- Si: the Si(001) surface with 1 As, 2 B and 1 H added, structure a6395d: PBEsol energy relative to the starting structure -3.05 eV